Calculated properties

According to r2SCAN meta-GGA, LaAgMgIn₄ in No. 123 has a length of lattice vector a of 4.865 Å, a length of lattice vector c of 7.508 Å, a crystal density of 6.823 g/cm3 and a mean nearest-neighbour (NN) spacing of 2.998 Å. At the r2SCAN meta-GGA level, ZrTiZn₂Si₄ in No. 99 shows a phonon-limited basal-plane resistivity at room temperature of 33.50 μΩ cm, a 300 K lattice-scattering resistivity along c of 94.27 μΩ cm, a λe-ph of 0.260 and an electronic MFP λe (T = 300 K) of 7.857 nm. According to GGA-PBEsol, NaAg₃ZrS₄ in No. 215 has an elastic stiffness constant C44 of 10.16 GPa, a νH of 0.336, a vL (polycrystal) of 3.706 km s⁻¹, a shear sound speed (polycrystalline) of 1.841 km s⁻¹ and an elastic-constant Debye temperature TD of 212.3 K. At the r2SCAN meta-GGA level, LiNbO3-type MgTiO3 in R3c shows a harmonic average of the effective mass of holes over crystal directions of 1.927 m₀. According to LAK, half-Heusler VCoGe has a harmonic average of the effective mass of holes over crystal directions of 1.380 m₀. At the HSE06 hybrid DFT level, Ag₃AsSe₄ in No. 215 shows a vL (polycrystal) of 3.259 km s⁻¹, a shear sound speed (polycrystalline) of 1.429 km s⁻¹ and an elastic-constant Debye temperature TD of 161.0 K. According to HSE06 hybrid DFT, Hg₂InAlI₄ in No. 1 (+1.5% equibiaxial strain in (001)) has a computed direct band gap of 2.934 eV. In experiments on CoS (P63/mmc), a = 3.367, c = 5.16 Å (NiAs type) and the density is 5.45 g/cm³ (sulfur-rich CoS1+x, x = 0.04-0.13). At the r2SCAN meta-GGA level, NiAs-type CoS in P63/mmc shows a length of lattice vector a of 3.300 Å, a length of lattice vector c of 5.226 Å, a crystal density of 6.133 g/cm3, a mean nearest-neighbour (NN) spacing of 2.310 Å and an average distance d_avg from Co to the 6 nearest atoms of 2.310 Å. At the r2SCAN meta-GGA level, In₂GaP₂Sb in No. 156 shows a computed band gap of 0.00 eV. According to MACE-MPA-0 (machine-learned potential), Ba₂ZrSnO₆ in No. 123 has an E_f of -2.86 eV atom⁻¹. At the r2SCAN+SOC level, CdN₆ in No. 5 (under uniaxial strain of +1.2% in the [100] direction) shows a volume of 14.4 A^3/atom. According to HSE06 hybrid DFT, ZrZnGa in No. 12 (keeping the ZrAuGa lattice) has a computed band gap of 0.00 eV.